DFT results

HSE06 on r2SCAN geometries (VASP) gives Ti on Ga's site at the antiphase boundary on (110) in cubic GaAs (F-43m) (after lateral translation from the ideal structure, q = +1, ΔE = E(defect at fault) − E(defect in bulk)) (remark: not checked against measurements) a site energy (0.9 Å from the fault's middle, beside 1 Ga and 3 As) of 0.528 eV and a site energy (3.0 Å from the fault's middle, beside 4 As) of -0.029 eV.